DFT results

Q: What does the RPA on the spins' coupling (on r2SCAN+U's orbitals) give for RbFeP2O7 (rubidium iron pyrophosphate) [#14]?
A: The FM stabilisation energy in the random-phase approximation (RPA) is -6 meV per magnetic atom.

Q: What does the RPA on the spins' coupling (on r2SCAN+U's orbitals) give for CrReOF5·4H2O [#4] (remark: too small to rank the orders)?
A: The FM stabilisation energy in the random-phase approximation (RPA) is 0.0 meV per magnetic atom.

Task: estimate the the RPA on the spins' coupling (on r2SCAN+U's orbitals) result for tetragonal perovskite potassium chromium trifluoride.
Answer: FM stabilisation energy in the random-phase approximation (RPA) -8 meV per magnetic atom and RPA superexchange coupling across one anion -4.2 meV

Task: estimate the the RPA on the spins' coupling (on r2SCAN+U's orbitals) result for MnC4N4H20Te2 [#2] (remark: too small to rank the orders).
Answer: FM stabilisation energy in the random-phase approximation (RPA) -1 meV per magnetic atom